{"compound": "V7MgO8", "space_group": "Fm-3m, no. 225", "method": "r²SCAN", "density [g/cm³]": 5.37, "cohesive energy [eV/atom]": 5.87}
{"compound": "GaCsSe2", "space_group": "I-4, no. 82", "method": "GGA-PBE", "computed band gap [eV]": 1.85}